Computed values

r2SCAN+SOC predicts that Ti3NbO8 (space group P2/m) (+3% biaxial strain in the (100) plane) (remark: doubtful) has a density of states within about 0.4 eV of the Fermi level of 0.386 states/eV per atom. revTPSS gives Co2NiPtCu4 (space group P4mm) a density of states within about 0.2 eV of the Fermi level of 0.675 states/eV per atom, a spin polarisation near the Fermi level of -50.51 % and a largest spin moment on one atom of 1.676 μB.